Computed values

Formula & Space group & System & Functional & Remark & Result & measured \\
\hline
Sr2MnFeO6 & Fm-3m & at 5 GPa & SevenNet-l3i5 (machine-learned potential) & - & cell volume per atom 11.6 Å³ per atom & - \\
rock-salt ZrC & - & +3% strain applied along the [001] axis & PBEsol & - & calculated bandgap 0.00 eV & - \\
HgPbSe2 & P-6m2, no. 187 & under an applied pressure of 0.5 GPa & PBE+D3(BJ) & - & cell volume per atom 33.1 Å³ per atom & - \\
TiHfPb2O6 & P4mm, no. 99 & - & TPSS & doubtful: it includes the strain energy of another functional's geometry & heat of formation -2.51 eV per atom & - \\
Zn4S3Se & P3m1, no. 156 & - & Stillinger-Weber (force field) & - & cell volume per atom 20.6 Å³ per atom & - \\
wurtzite CdTe & - & - & PBE+D3 & - & elastic stiffness coefficient c33 67.77 GPa; elastic stiffness coefficient c44 10.58 GPa; Poisson's ratio (Hill) 0.357; longitudinal wave velocity of the polycrystalline aggregate 3.129 km/s; polycrystalline transverse sound velocity 1.475 km/s; elastic Debye temperature θD 151.9 K & CdTe (F-43m): Debye temperature 158 K; CdTe (zincblende, F-43m): Poisson's ratio 0.41, longitudinal speed of sound 3.4 km/s (300 K), transverse speed of sound 1.7 km/s (300 K) \\
NaTaS3 & R3c & - & PBEsol & - & average electron effective mass 0.51 m0 & - \\
SnSiGe2 & P3m1 & -1.6% biaxial strain in the (0001) plane & PBE & - & strain energy per atom 5.863 meV atom⁻¹; mean in-plane stress (negative in compression) -2.276 GPa & - \\